Simulation summary

Hf4C2SbAs (P-6m2, No. 187), (11-20)-oriented surface, d_slab = 8.4 Å
functional: PET-MAD-S 1.6 (machine-learned potential)
surface energy σ: 2.23 J m-2

ordered ZnS0.25Se0.75 (Cm, No. 8)
functional: GGA-PBEsol
calculated VBM–CBM gap: 1.28 eV

Ba2AgB2O6 (C2/m), Ge substituting for B, 1 in 6
functional: rMS-RPBEl
remark: doubtful: the average over energy may be far from the value at the Fermi level itself, and can even change the other way
DOS near EF (about ±0.4 eV): 0.125 states/eV per atom

Co2NiCuAl4 (Amm2, No. 38), In(Al) defect (site 1 of 2), substitution level 1/16
functional: GGA-PBEsol
substitution energy: 1.58 eV

In6Ga4As5P3Sb2 (Cm, No. 8)
functional: HSE06
calculated VBM–CBM gap: 0.00 eV

TaRhCoZn (F-43m), (110) surface, 8.5 Å film
functional: optPBE-vdW
remark: doubtful: it includes the strain energy of another functional's geometry
surface energy σ: 1.94 J m-2

Hf3Pd4Ge2Si2 (C2/m), neutral O interstitial, 33-atom cell, from the pure elements
functional: OFR2
remark: doubtful: it includes the strain energy of another functional's geometry
formation enthalpy: -2.44 eV

MnRuCoSn (F-43m, No. 216), Ru(Co)^{×} defect, 32-atom cell, μi = μi(pure element)
functional: GGA-PBEsol
formation enthalpy: -0.13 eV

La2RhGa (P21/m, No. 11), (010)-oriented surface, d_slab = 3.9 Å
functional: GGA-PBEsol
surface energy σ: 0.99 J m-2

Ti2CrIr (Fm-3m, No. 225)
functional: WC
DOS near EF (about ±0.4 eV): 0.899 states/eV per atom
degree of spin polarisation around EF: -40.13 %
maximum spin magnetic moment on a single atom: 0.842 Bohr magnetons

Cu2SnCl6, ultrathin sheet
functional: HSE12s
remark: doubtful
calculated maximum gap around the Fermi energy: 2.986 eV

TiIrAl3 (Pm-3m, No. 221), Va(Ir)^{×} defect, simulation box of 30 atoms
functional: PBEsol+DMFT
maximum long-time d-shell magnetic moment in the paramagnetic phase: 0.616 Bohr magnetons
largest equal-time local magnetic moment of any d shell: 1.762 Bohr magnetons

Mn3Cr7FeSi5 (R3m, No. 160)
functional: GGA-PBEsol
remark: doubtful
V/N: 11.3 Å³ per atom

BaPdGe3 (I4mm, No. 107)
functional: r2SCAN+SOC
DOS near EF (about ±0.2 eV): 0.363 states/eV per atom

LiHFeAsO5 (P-1, No. 2)
functional: M08-HX
remark: not the ground state
calculated maximum gap around the Fermi energy: 7.810 eV
calculated occupied-unoccupied gap: 7.810 eV
maximum spin magnetic moment on a single atom: 4.475 Bohr magnetons

Rh2PdZn3 (P4/mmm, No. 123), H(i)^{×} defect, simulation box of 24 atoms
functional: HSE06
DOS near EF (about ±0.4 eV): 0.252 states/eV per atom

SrPd2Al (Pmmn, No. 59), (100)-oriented surface, d_slab = 8.6 Å
functional: vdW-DF
WF: 3.01 eV

SnGeO2 (P4/nmm), neutral Ge interstitial, 32-atom cell, from the pure elements
functional: rVV10
formation enthalpy: 3.45 eV

Ir4BiAs3S4 (R3, No. 146)
functional: GW (G0W0@r2SCAN)
calculated VBM–CBM gap: 1.71 eV

AuOCl (R-3), neutral Cl-on-Au antisite, 36-atom cell
functional: HSE06
calculated maximum gap around the Fermi energy: 2.319 eV
calculated occupied-unoccupied gap: 2.319 eV

HfTa2Nb3N6 (P-6m2), neutral C interstitial, 48-atom cell
functional: AM05
DOS near EF (about ±0.4 eV): 0.241 states/eV per atom

NbW3S7Se (Cm), sheet, 1 layer
functional: r2SCAN+D3(BJ)
cleavage energy Ecl: 0.48 J m-2

MoPd4 (R-3m, No. 166)
functional: HSE03
DOS near EF (about ±0.2 eV): 0.929 states/eV per atom

HfRu2Ge (Fm-3m), (110) surface, 8.8 Å film
functional: r²SCAN
surface energy σ: 2.22 J m-2